Computed values

Formula; Case; Method; Remark; Result
an adlayer of atomic C on Rh(111); 1.01 nm² cell; RPBE//rev-vdW-DF2; -; mean formation energy per adsorbate at 11.9 per nm², against CH4(g) and H2(g) 2.85 eV
elementary step Si(CH3)2* + * → SiCH3* + CH3* on Ru(0001); -; rev-vdW-DF2; this method missed its lab check; E_a from the adsorbed reactant 0.18 eV
freestanding HfO2 membrane with (001) faces and 6 cation layers, derived from the antipolar orthorhombic Pbca polymorph; indexed on a 10.0 × 5.2 × 5.0 Å cell, with 2 HF taken up on each face per 52 Å² cell; r²SCAN on r²SCAN+rVV10 geometries; "not checked against measurements; sensitive to the arrangement of H"; absolute vacuum-level difference between the two surfaces 0.00 eV
the gas-phase reaction Nb(CH3O)5 → Nb(CH3O)3(HCHO) + CH3OH; -; ωB97M(2)//PBE0-D3(BJ); not checked against measurements; ΔH_rxn at 298 K 157.4 kJ mol⁻¹
heavily tellurium-doped Si3Ge (P-4m2) with 4.17% silicon-site substitution (1.5×10²¹ cm⁻³); ordered alloy, periodic array of neutral dopants, site beside 2 Si and 2 Ge, at the undoped r2SCAN lattice, site symmetry mm2, no spin-orbit coupling; HSE06 on r²SCAN geometries; "this method missed its lab check; another form is close in energy, and other methods may prefer it"; "conductivity effective mass along c (pristine host, rigid-band model, same electron density) 0.479 m0; in-plane (⊥ c) electron optical mass for the rigid-band host at equal carrier concentration 0.414 m0"
the reaction AlCl3* + NiCl2* → AlCl4* + NiCl* on Al/Ni-terminated NiAl(110); -; harmonic transition-state theory on rev-vdW-DF2; "this method missed its lab check on barriers; only an estimate, as no saddle converged; further bonds break past the saddle"; "base-10 logarithm of the per-site forward rate constant in s⁻¹ at 200 °C and unit coverages 7.0; base-10 logarithm of the per-site forward rate constant in s⁻¹ at 300 °C and unit coverages 8.1; base-10 logarithm of the per-site forward rate constant in s⁻¹ at 400 °C and unit coverages 8.9; log10 of the site-normalized backward rate constant in s⁻¹ at unit coverages, 300 °C 13.1"
organosilicate glass (SiCOH) with two methyl groups to three Si (modelled as Si27C18O45H54); reaction Si-CH3 + H2S → Si-SH + CH4 of one molecule with one Si-CH3 bond, mean over 3 typical bonds; r²SCAN+rVV10; "this method missed its lab check on reaction energies; the glass is a bond-switching model"; final-state energy relative to the free reactant molecule and pristine glass (by-product in the gas phase, negative if exoergic) -0.67 eV
gaseous CF2BrI; name: bromodifluoroiodomethane; ωB97X-D3(BJ); -; "energy of zero-point vibrations 0.318 eV; min. harmonic vib. freq. 141 cm^-1; maximum harmonic wavenumber ν̃_max 1162 cm^-1"
amorphous InGaZnO4 (cooled at 270 K/ps); "O atom (bonded to 2 In and 1 Ga; 3.11 Å from the defect) at an O vacancy (charge +2; the missing O was bonded to 2 In and 1 Zn; nearest metals Zn at 2.0 Å, In at 2.0 Å, In at 2.6 Å, Ga at 3.1 Å and Ga at 3.2 Å)"; r2SCAN; "such values missed their lab check; a learned potential made the glass"; "¹⁷O quadrupolar coupling constant C_Q 4.99 MHz; η (EFG) 0.44"
gallium arsenide; point defect Mn(i), in the growth that favours it most, with chemical potentials relative to the elements of -0.37 eV for Mn; r²SCAN with HSE06 band edges; "a lower state may be missing; not checked against measurements"; "defect formation energy ΔH_D,q (q = +2, E_F = E_V) 0.63 eV; defect formation energy ΔH_D,q (q = +1, E_F = E_V) 1.60 eV; formation energy (E_F = E_g/2) 1.99 eV"
NH3-aided aqueous reaction of water with the SiO2 model cluster Si(OSiH3)(OH)2-OSiH3 that breaks the Si–O bond; 3 further explicit waters, etchant at 1 mol/L, associative path; PBE0-D3(BJ)/SMD//B3LYP-D4; this method missed its lab check; "Gibbs free energy barrier at 25 °C (largest rise from the reactants or any preceding minimum) 64.7 kJ mol⁻¹; log10 of the pseudo-first-order Eyring rate constant per bond in s⁻¹ at 25 °C and 1 mol/L etchant 1.5"
gaseous WF4(OH)⁻; triplet, anion of: tetrafluoro(hydroxo)tungsten; ωB97X-D3(BJ); a ground state's spin is unsure; "energy of zero-point vibrations 0.586 eV; min. harmonic vib. freq. 98 cm^-1; maximum harmonic wavenumber ν̃_max 3758 cm^-1"